Simulation summary

At the ωB97M-V//ωB97X-D3(BJ) level, the gas-phase dissociative electron attachment e⁻ + Hf(NMe2)3(OiPr) → Hf(NMe2)2(OiPr)⁻ + NMe2 (remark: not checked against measurements) shows a 0 K thermochemical limit for the reaction of 3.91 eV. At the ωB97M-V//ωB97X-D3(BJ) level, the gas-phase dissociative ionization e⁻ + Al(EtCp)Me → AlMe⁺ + EtCp + 2 e⁻ (remark: not checked against measurements) shows a 0 K thermochemical limit for the reaction of 9.59 eV.